| Compound | Case | Functional | Remark | Result |
|---|---|---|---|---|
| the aqueous oxidation of the Si-H bond of Si(SiH3)3-H (a cluster model of silicon) by HO2⁻ | 6 further explicit waters, etchant at 1 mol/L, an alternative to the lowest path found, multistep oxidation | LC-ωPBE-D3(BJ)/SMD//B3LYP-D4 | this method missed its lab check | activation free energy at 25 °C (largest rise from the reactants or any earlier minimum) 134.3 kJ mol⁻¹ |
| the aqueous cleavage of the Si-O bond of Si(OH)3-OSi(OH)3 (a cluster model of SiO2) by water | 6 further explicit waters, in pure water, associative path | PBE0-D3(BJ)/SMD//B3LYP-D4 | this method missed its lab check | activation free energy at 25 °C (largest rise from the reactants or any earlier minimum) 80.3 kJ mol⁻¹; lg(k/s⁻¹) per bond from Eyring theory in pure H2O at 25 °C -1.3 |
| aqueous cleavage of the Ge-H bond of Ge(GeH3)3-H (a cluster model of germanium) by F⁻ with NH4⁺ | with 3 extra waters treated explicitly, 1 mol L⁻¹ preassembled etchant, direct pathway involving no adduct | PBE0-D3(BJ)/SMD//B3LYP-D4 | this method missed its lab check; ωB97M-V's barriers for Ge and SiGe are far above those from measured etch rates | activation free energy at 25 °C (largest rise from the reactants or any earlier minimum) 144.7 kJ mol⁻¹; log10 of the Eyring rate constant per bond (s⁻¹) at 25 °C and 1 M preassociated etchant -12.6 |
| aqueous Si–N bond cleavage by H2O, assisted by H3PO4, in the hydrogen-rich nitride or polysilazane cluster model SiH(NH2)2-NHSiH3 | 3 added explicit waters, c(etchant) = 1 mol/L, along the associative path | LC-ωPBE-D3(BJ)/SMD//B3LYP-D4 | this method missed its lab check; probably overstates the barrier, as another protonated group would leave first; another of the molecules may react from a side branch more easily; ωB97M-V's Si-N barriers are far below those from measured etch rates | activation free energy at 25 °C (largest rise from the reactants or any earlier minimum) 50.9 kJ mol⁻¹; log10 k (Eyring, per bond, k in s⁻¹, 25 °C, 1 M etchant) 3.9 |